Crystal; Space group; System; Method; Remark; Result
Cu2Ga2SO3; Cm; -; SevenNet-0 (machine-learned potential); -; formation energy -1.02 eV per atom
SrNi2Si2; I4/mmm; -; HSE12s; -; volume 16.9 Å³ per atom
Hf2GeN; P63/mmc; -; r2SCAN+SOC; -; formation energy -1.18 eV per atom
CN; Pnnm; +0.5% axial strain in the [010] direction; HSE06; -; lowest optical phonon at the zone centre (negative if imaginary) 301.5 cm⁻¹
Mg2CuInSe4; I-42m; -; GGA-PBEsol; doubtful; static dielectric constant 10.4
TiGeO4; Cmmm; -; r²SCAN; without LO-TO splitting; highest zone-center phonon frequency 826 cm⁻¹
ScPt2; I4/mmm; -; MS-B86bl; -; formation energy -0.86 eV per atom
TiPtS2Te2; P3m1; -; rVV10; -; formation energy -0.77 eV per atom